When Fe_In in rhombohedral ZnInGaO4 (R3m, No. 160) (ordered model, charge +2, 3 unpaired electrons, no free-carrier scattering, 1e20 defects/cm³, averaged over directions) is calculated with HSE06 (partly with r2SCAN force constants) + T-matrix and Boltzmann transport (remark: the same calculation in r2SCAN missed its lab check on dopants that give free carriers; leaves out scattering by the defect's spin or reorientation; the change in the bonds probably reaches beyond the atoms calculated; the real, disordered material conducts heat much less well), the κ_L (300 K, defect mass perturbation only) is 24.4 W m⁻¹ K⁻¹.

When the reaction Ga* + PEt3(g) → Ga(PEt3)* at a top Ga atom (originally bonded to 3 F and 2 O) on fluorinated β-Ga2O3(010) with 11.6 F/nm² (1.37 nm² cell) is calculated with rev-vdW-DF2//r2SCAN+rVV10 (remark: not checked against measurements; the surface is metastable, as it has a lower form), the reaction energy of the ligand's uptake is -2.37 eV.

When a two-atom system of uncharged Be and Ti in free space (lowest electronic state found, positive if the Ti end is positive) is calculated with scalar-relativistic r2SCAN, the μ(R = 1.3 Å) is 3.79 D, the μ(R = 1.4 Å) is 3.51 D, the μ(R = 1.5 Å) is 4.17 D, the μ(R = 1.6 Å) is 4.32 D, the μ(R = 1.8 Å) is 3.98 D and the μ(R = 2 Å) is 2.54 D.

We ran r2SCAN+rVV10 on the reaction O-GaMe2* + H2O → O-GaMe(OH)* + CH4 (co-reactant's ligand exchange; following O-H* + GaMe3 → O-GaMe2* + CH4; the grafted Ga is bonded to one O and one OH of the surface) on hydroxylated wurtzite ZnO(0001), with 5.6 bridging OH per nm² (1.08 nm² cell) (remark: the polar slab has an unscreened field) and found that its Ga–O distance for the bond formed in the reaction, in the product is 1.90 Å and its H–O distance for the bond formed in the reaction, in the product is 0.98 Å.

We ran DFT-PBEsol on copper diffusion along the (11-21)[1-100] symmetric tilt grain boundary in hexagonal close-packed ruthenium (remark: the same calculation in r2SCAN missed its lab check) and found that its relative energy of substitutional Cu, referenced to the most stable Cu state there is 0.00 eV and its energy of the Cu_Ru–V_Ru pair relative to the most stable Cu state there is 1.99 eV.

We ran r2SCAN+rVV10 on Cu(acac)2 adsorbed on bare Cu(111) (coverage 0.67 per nm², intact) and found that its net QTAIM charge of the adsorbate is -0.44 e, its ΔWF on adsorption is -1.02 eV and its unsigned net spin moment of the adsorbate by Hirshfeld population analysis is 0.31 μ_B.

We ran r2SCAN+rVV10 on the etch step CCl4(g) → CCl3 (on 2 Re) + Cl (on 3 Re), where the CCl3 is held only through its Cl, with no bond from its C to the surface (CCl4 breaking its C-Cl bond) on (0001)-oriented rhenium with a clean surface (1.05 nm² cell) (remark: not checked against measurements; a far lower form of the product probably exists) and found that its ΔE from the separated reactants to the product is -2.45 eV.

We ran rev-vdW-DF2//r2SCAN+rVV10 on the reaction O-H* + RuO4 → O* and (RuO4·H)* on Cu2O(100) with 5.6 bridging OH per nm² (a model of copper's native oxide) (1.43 nm² cell) (remark: r2SCAN+rVV10 missed its lab check on barriers; an electron probably moves on adsorption; its electronic state is in doubt) and found that its activation energy E_a referenced to the adsorbed state is 0.62 eV.

We ran PBEsol ΔSCF on r2SCAN+rVV10 geometries on a C atom (bonded to O, and to Ru of the surface) of intact adsorbed CO on clean RuAl(110) (coverage 1.00 per nm²) (remark: its lab check passed, but had no case like this) and found that its binding energy E_b of the carbon 1s level with respect to the Fermi energy after calibration to one experimental line is 285.69 eV.

When an O atom (in C5O5W; bonded to C; one of 3 alike) of the adsorbed product of the step W(CO)6 → W(CO)5* + CO* on uncovered (110) face of tungsten (coverage 0.88 per nm²) is calculated with PBEsol ΔSCF on r2SCAN+rVV10 geometries (remark: its lab check passed, but had no case like this; the product may have lower forms), the binding energy E_b of the oxygen 1s level with respect to the Fermi energy after calibration to one experimental line is 532.40 eV.

When C on Si's site next to interstitial Li in α-quartz SiO2 (P3221) (charge +1, atom: O with 1 C at 1.43 Å, 1 Si at 1.68 Å and 1 Li at 1.95 Å, 1.4 Å from the defect) is calculated with DFT-r2SCAN, the O Bader charge q (ground state) is -1.39 e and the Δq_Bader(O) relative to the pristine bulk is 0.23 e.

We ran PBE0-D3(BJ)//ωB97X-D3(BJ) on gaseous CuCp(CO) (name: carbonyl(cyclopentadienyl)copper) (remark: not checked against measurements; the ion is at best metastable) and found that its adiabatic EA is -0.05 eV and its anion vertical detachment energy is 0.90 eV.